{"compound": "As2 Ti5", "space_group": "P21/m", "method": "r2SCAN+rVV10", "formation enthalpy [eV atom⁻¹]": -0.84}
{"compound": "B3 Ni5", "space_group": "Pnma", "method": "r2SCAN meta-GGA", "formation enthalpy [eV atom⁻¹]": -0.21}
{"compound": "BiSnF5", "space_group": "P21/c", "method": "r2SCAN+rVV10", "formation enthalpy [eV atom⁻¹]": -2.56}
{"compound": "Ge2 Sb5 Sn2", "space_group": "P-3m1", "method": "r2SCAN+rVV10", "formation enthalpy [eV atom⁻¹]": 0.02}
{"compound": "OsN2", "space_group": "R-3", "method": "r2SCAN meta-GGA", "formation enthalpy [eV atom⁻¹]": 0.77}
{"compound": "Co1 Fe1 Li4 S4", "space_group": "P-42m", "method": "r2SCAN meta-GGA", "formation enthalpy [eV atom⁻¹]": -1.01}
{"compound": "Cu2NiF8", "space_group": "P2/c", "method": "r2SCAN+U", "formation enthalpy [eV atom⁻¹]": -1.83}
{"compound": "Co1 Fe4 V1", "space_group": "P4/mmm", "method": "r2SCAN meta-GGA", "formation enthalpy [eV atom⁻¹]": -0.13}
{"compound": "aluminum selenide (Al2Se3)", "space_group": "C2/m", "system": "nonmagnetic calculation", "experimental value": "Al2Se3 (phase not stated): formation enthalpy -135 kcal/mol (298 K)", "method": "r2SCAN+rVV10", "formation enthalpy [eV atom⁻¹]": -0.94}
{"compound": "Ga1 O8 V4", "space_group": "C2", "method": "r2SCAN meta-GGA", "formation enthalpy [eV atom⁻¹]": -2.38}
{"compound": "Cr4 Ga3 Ni1", "space_group": "P-4m2", "method": "r2SCAN meta-GGA", "formation enthalpy [eV atom⁻¹]": -0.08}
{"compound": "Be4 C3 Mo1", "space_group": "P63/mmc", "method": "r2SCAN meta-GGA", "formation enthalpy [eV atom⁻¹]": -0.26}
{"compound": "In2V2Te5", "space_group": "P3m1", "method": "r2SCAN+rVV10", "formation enthalpy [eV atom⁻¹]": -0.48}
{"compound": "Mn2Rh2S5", "space_group": "Pbcn", "method": "r2SCAN+rVV10", "formation enthalpy [eV atom⁻¹]": -0.79}
{"compound": "N4 Si2 Zr1", "space_group": "Pbam", "method": "r2SCAN meta-GGA", "formation enthalpy [eV atom⁻¹]": -1.17}
{"compound": "KCo(CO3)2", "space_group": "R-3", "method": "r2SCAN+U", "formation enthalpy [eV atom⁻¹]": -1.58}